First-principles data

PET-MAD-S 1.6 (machine-learned potential) gives ordered Sc1.5Al0.5BN3 (Cm) a lowest optical-branch frequency at the BZ center (negative for an imaginary mode) of -449.9 1/cm.
SevenNet-0 (machine-learned potential) gives Pb2ZrNbO6 (Fm-3m) a lowest optical-branch frequency at the BZ center (negative for an imaginary mode) of -101.4 1/cm.